- Mg14GaSn [P-6m2], neutral N interstitial, 32-atom cell, from the pure elements: optB86b-vdW (remark: doubtful: it includes the strain energy of another functional's geometry) defect formation energy -1.78 eV
- tetragonal Ti3Ta2NbRu6 [I4/mmm, no. 139], Ta_{Ti}⁰ defect (site 1 of 2), 24-atom supercell, referenced to the pure elements: DFT-PBEsol defect formation energy 1.12 eV
- monoclinic Sr2PdGe2 [C2/m, no. 12], V_{Sr}⁰ defect (11-fold site), 30-atom supercell, referenced to the pure elements: DFT-PBEsol defect formation energy 3.54 eV
- tetragonal Y2Ir5P2 [P4/mmm, no. 123], V_{P}⁰ defect, 36-atom supercell, referenced to the pure elements: DFT (LDA) (remark: doubtful: it includes the strain energy of another functional's geometry) defect formation energy 4.24 eV
- monoclinic Hf4Nb2C3N3 [P2/m, no. 10], V_{Hf}⁰ defect (site 2 of 2), 24-atom supercell, referenced to the pure elements: hybrid DFT (HSE06) (remark: doubtful: it includes the strain energy of another functional's geometry) defect formation energy 5.01 eV
- tetragonal Ca3LaSn12 [P4/mmm, no. 123], La_{Ca}⁰ defect (site 1 of 2), 32-atom supercell, referenced to the pure elements: OFR2 (remark: doubtful: it includes the strain energy of another functional's geometry) defect formation energy -0.88 eV
- rhombohedral Hf4MoC3N2 [R-3m, no. 166], V_{C}⁰ defect (next to 6 Hf), 30-atom supercell, referenced to the pure elements: SG4 (remark: doubtful: it includes the strain energy of another functional's geometry) defect formation energy 2.24 eV
- trigonal LaIrSb [P31m, no. 157], V_{Ir}⁰ defect (next to 6 La and 3 Sb), 27-atom supercell, referenced to the pure elements: BLYP (remark: doubtful: it includes the strain energy of another functional's geometry) defect formation energy 0.55 eV
- Ta4SnC2As [P-6m2], neutral C vacancy, 32-atom cell, from the pure elements: DFT-PBEsol defect formation energy 1.81 eV
- tetragonal ScPtPd2 [P4/mmm, no. 123], Pd_{Sc}⁰ defect, 32-atom supercell, referenced to the pure elements: DFT (r2SCAN) defect formation energy 3.94 eV
- tetragonal CaPt2Ga2 [P4/nmm, no. 129], Ga_{Ca}⁰ defect, 30-atom supercell, referenced to the pure elements: DFT (r2SCAN) defect formation energy 2.75 eV
- orthorhombic Hf3Co2Ni2Si5 [Pmm2, no. 25], Si_{Co}⁰ defect (next to 2 Hf and 6 Si), 24-atom supercell, referenced to the pure elements: DFT-PBEsol defect formation energy 0.62 eV
- In7GaP4As4 [R3m], neutral P vacancy (site 1 of 4), 48-atom cell, from the pure elements: r2SCAN+D3(BJ) defect formation energy 3.00 eV
- orthorhombic Pd2NiSe4 [Imma, no. 74], V_{Ni}⁰ defect, 28-atom supercell, referenced to the pure elements: optPBE-vdW (remark: doubtful: it includes the strain energy of another functional's geometry) defect formation energy 1.59 eV
- hexagonal SrAu3Ag2 [P6/mmm, no. 191], V_{Sr}⁰ defect, 36-atom supercell, referenced to the pure elements: hybrid DFT (HSE06) (remark: doubtful: it includes the strain energy of another functional's geometry) defect formation energy 2.33 eV
- α-Cr, Cr_{i}⁰ defect, 32-atom supercell, referenced to the pure elements: DFT (r2SCAN) (remark: doubtful) defect formation energy 6.74 eV
- triclinic ordered SnSi2.5Ge2.5C [P1, no. 1], Ge_{Si}⁰ defect (site 3 of 5), 28-atom supercell, referenced to the pure elements: PET-OMAD-S (machine-learned potential) defect formation energy 0.29 eV
- Sc8SiAs3Te4 [R-3m], neutral Si-on-Te antisite (site 2 of 2), 32-atom cell, from the pure elements: DFT-PBEsol defect formation energy 1.51 eV
- tetragonal ordered Hf0.5Ti0.5C [P4/nmm, no. 129], C_{i}⁰ defect, 32-atom supercell, referenced to the pure elements: WC (remark: doubtful: it includes the strain energy of another functional's geometry) defect formation energy 2.68 eV
- cubic PtS2 [Fd-3m, no. 227], S_{Pt}⁰ defect, S-rich environment, 24 atoms per supercell: DFT-PBEsol defect formation energy 1.05 eV
- rhombohedral BaHf4S8 [R-3m, no. 166], V_{Hf}⁰ defect (site 2 of 2), 26-atom supercell, referenced to the pure elements: PET-OMat-S (machine-learned potential) defect formation energy 5.62 eV
- monoclinic HfZr2TaSe8 [P2/m, no. 10], V_{Zr}⁰ defect (site 2 of 2), 24-atom supercell, referenced to the pure elements: r2SCAN+rVV10 (remark: doubtful: it includes the strain energy of another functional's geometry) defect formation energy 7.18 eV
- tetragonal SrRhIrGe2 [I-4m2, no. 119], Ge_{Rh}⁰ defect, 25-atom supercell, referenced to the pure elements: hybrid DFT (HSE06) (remark: doubtful: it includes the strain energy of another functional's geometry) defect formation energy 3.26 eV
- Re2SeTe3 [P-1], neutral Se interstitial, 36-atom cell, from the pure elements: r2SCAN+rVV10 defect formation energy 1.75 eV
- tetragonal Ca2ZnSn [P4/mmm, no. 123], V_{Ca}⁰ defect, 32-atom supercell, referenced to the pure elements: vdW-DF2 (remark: doubtful: it includes the strain energy of another functional's geometry) defect formation energy 2.01 eV
- orthorhombic Nb5B2As [Fmmm, no. 69], N_{i}⁰ defect, 32-atom supercell, referenced to the pure elements: AM05 (remark: doubtful: it includes the strain energy of another functional's geometry) defect formation energy -0.15 eV
- Pb5S2SeTe2 [C2/m], neutral Se-on-Pb antisite (next to 2 S, 1 Se and 3 Te), 30-atom cell, from the pure elements: DFT-PBEsol (remark: doubtful) defect formation energy 1.84 eV
- Hf3SiO8 [P-43m], neutral O vacancy (3-fold site), 48-atom cell, from the pure elements: DFT (LDA) (remark: doubtful: it includes the strain energy of another functional's geometry) defect formation energy 7.10 eV
- KAgRuCl6 [P312], neutral Ag interstitial, 27-atom cell, from the pure elements: r2SCAN+rVV10 defect formation energy -0.78 eV
- MoFeGa [P-62m], neutral Mo vacancy, 27-atom cell, from the pure elements: DFT (r2SCAN) (remark: doubtful) defect formation energy 0.84 eV
- Sc6As3PS2 [C2/m], neutral Sc interstitial, 36-atom cell, from the pure elements: DFT-PBEsol defect formation energy 4.28 eV
- monoclinic MnAl5 [P2_1/m, no. 11], Al_{i}⁰ defect, Al-rich environment, 36 atoms per supercell: r2SCAN+rVV10 (remark: doubtful: the cells may be in different spin or electronic states, so their differences needn't come from the stated change) defect formation energy 1.36 eV